Calculated properties

SnGe₅ (Imm2, No. 44) by HSE06 (remark: doubtful) => calculated band gap 0.2 eV
BiZn₂BaP (F222, No. 22) by HSE06 => calculated band gap 0.0 eV
Al3InN4 (P-43m) by HSE06 => calculated band gap 3.8 eV
Hg₄Pb₂STe₅ (P3m1, No. 156) by LDA => calculated band gap 0.0 eV